Computed values

| Crystal | Space group | Case | Theory | Bulk elastic modulus [GPa] |
|---|---|---|---|---|
| ThGa | Cmcm | lattice fixed to that of ThAl | r2SCAN meta-GGA | 68 |
| GeTiO3 | Pm-3m | - | DFT (PBEsol) | 197 |
| Al2PAs | R3m | - | DFT (PBEsol) | 79 |
| CoAg3 | R-3m | - | EAM (force field) | 120 |